Compound	Theory	Shortest nearest-neighbor distance across the interface [Å]	Potential step due to the interface dipole [eV]
Pnma Ni2Si(001) on R-3m YOF(01-12), fit 3	r2SCAN+rVV10	1.69	1.71